1. Al(CH3CH(CH2)CH3)F2 adspecies on the Al-terminated (10-11) surface of Ni2Al3: rev-vdW-DF2 ΔZPVE on adsorption 0 eV, change in work function due to adsorption of one adsorbate per 1.21 nm² 0.08 eV, maximum harmonic vibrational wavenumber of the adsorbate 2999 cm^-1
2. CH3F adspecies on the Al termination of NiAl(100): rev-vdW-DF2 ΔZPVE on adsorption 0.03 eV, total net Bader charge summed over the adsorbate atoms -0.13 e, change in work function due to adsorption of one adsorbate per 1.0 nm² -0.80 eV, maximum harmonic vibrational wavenumber of the adsorbate 3094 cm^-1
3. Al(N(CH3)2)2Cl adsorbed on Al/Cu-terminated η2-CuAl(001) (axes b < c < a): rev-vdW-DF2 ΔZPVE on adsorption 0.06 eV, change in work function due to adsorption of one adsorbate per 1.23 nm² 0.07 eV, maximum harmonic vibrational wavenumber of the adsorbate 3013 cm^-1
4. CuCl on Al/Cu-terminated θ-CuAl2(101): rev-vdW-DF2 ΔZPVE on adsorption 0.02 eV, total net Bader charge summed over the adsorbate atoms -1.45 e, change in work function due to adsorption of one adsorbate per 1.41 nm² 0.10 eV, maximum harmonic vibrational wavenumber of the adsorbate 260 cm^-1